formula & space group & system & method & result \\
\hline
CsScO2 & Pna21, #33 & temperature: 300 & Boltzmann equation in r2SCAN & Tr(κ_L)/3 (r2SCAN, T = 300 K) 1.21 W m-1 K-1; lowest directional κ_L at 300 K (r2SCAN, phonon BTE) 1.14 W m-1 K-1; max-to-min anisotropy ratio of the phonon thermal conductivity at 300 K from r²SCAN BTE calculations 1.12; average phonon broadening relative to mode frequency at 300 K from the BTE with the r2SCAN functional 7.5 %; coherence fraction κ_C/(κ_P + κ_C) at 300 K from r2SCAN BTE calculations 42 % \\
aluminogermanate sodalite Na4Al3Ge3O12I & - & temperature: 300 & Boltzmann equation in r2SCAN & Tr(κ_L)/3 (r2SCAN, T = 300 K) 2.55 W m-1 K-1; lowest directional κ_L at 300 K (r2SCAN, phonon BTE) 2.55 W m-1 K-1; max-to-min anisotropy ratio of the phonon thermal conductivity at 300 K from r²SCAN BTE calculations 1.00; average phonon broadening relative to mode frequency at 300 K from the BTE with the r2SCAN functional 2.6 %; coherence fraction κ_C/(κ_P + κ_C) at 300 K from r2SCAN BTE calculations 18 % \\
Cs2LiPS4 & C2/c, #15 & temperature: 300 & Boltzmann equation in r2SCAN & Tr(κ_L)/3 (r2SCAN, T = 300 K) 0.55 W m-1 K-1; lowest directional κ_L at 300 K (r2SCAN, phonon BTE) 0.40 W m-1 K-1; max-to-min anisotropy ratio of the phonon thermal conductivity at 300 K from r²SCAN BTE calculations 1.77; average phonon broadening relative to mode frequency at 300 K from the BTE with the r2SCAN functional 5.2 %; coherence fraction κ_C/(κ_P + κ_C) at 300 K from r2SCAN BTE calculations 19 % \\
LiNbO3-type ZnGeO3 & R3c & - & Boltzmann equation in r2SCAN & Tr(κ_L)/3 (r2SCAN, T = 300 K) 10.46 W m-1 K-1 \\
CuGaGe2P4 & I-4, #82 & temperature: 300 & Boltzmann equation in r2SCAN & Tr(κ_L)/3 (r2SCAN, T = 300 K) 50.6 W m-1 K-1 \\
NaZnInTe3 & Cc, #9 & temperature: 300 & Boltzmann equation in r2SCAN & Tr(κ_L)/3 (r2SCAN, T = 300 K) 0.98 W m-1 K-1; lowest directional κ_L at 300 K (r2SCAN, phonon BTE) 0.94 W m-1 K-1; max-to-min anisotropy ratio of the phonon thermal conductivity at 300 K from r²SCAN BTE calculations 1.12; average phonon broadening relative to mode frequency at 300 K from the BTE with the r2SCAN functional 4.0 %; coherence fraction κ_C/(κ_P + κ_C) at 300 K from r2SCAN BTE calculations 11 % \\
Rb2TeO4 & P4122 & temperature: 300 & Boltzmann equation in r2SCAN & Tr(κ_L)/3 (r2SCAN, T = 300 K) 0.85 W m-1 K-1; lowest directional κ_L at 300 K (r2SCAN, phonon BTE) 0.60 W m-1 K-1; max-to-min anisotropy ratio of the phonon thermal conductivity at 300 K from r²SCAN BTE calculations 2.28; average phonon broadening relative to mode frequency at 300 K from the BTE with the r2SCAN functional 3.0 %; coherence fraction κ_C/(κ_P + κ_C) at 300 K from r2SCAN BTE calculations 24 % \\
scheelite-type YAsO4 & - & temperature: 300 & Boltzmann equation in r2SCAN & Tr(κ_L)/3 (r2SCAN, T = 300 K) 11.6 W m-1 K-1; lowest directional κ_L at 300 K (r2SCAN, phonon BTE) 8.85 W m-1 K-1; max-to-min anisotropy ratio of the phonon thermal conductivity at 300 K from r²SCAN BTE calculations 1.47; average phonon broadening relative to mode frequency at 300 K from the BTE with the r2SCAN functional 1.1 %; coherence fraction κ_C/(κ_P + κ_C) at 300 K from r2SCAN BTE calculations 3 % \\